Simulation summary

compound & case & method & remark & change in adsorption energy from the clean surface (positive if weaker) [eV] \\
\hline
Mo(CH2CHCHCH2)3 adsorbed on Mo(110) precovered with 11.4 O per nm² & 1.75 nm² cell & rev-vdW-DF2 & this method missed its lab check on clean surfaces; an adsorbed state may be short-lived; the layer has a lower arrangement that the search missed; it binds differently on the clean surface & 4.62 \\
N-precovered Ir(111) (3.7 N per nm²) with adsorbed Ir(PF$_{3}$)$_{4}$ & lateral cell area: 1.61 nm² & r2SCAN+rVV10//rev-vdW-DF2 & the same calculation in rev-vdW-DF2 missed its lab check on clean surfaces; an adsorbed state may be short-lived; it binds differently on the clean surface & 0.99 \\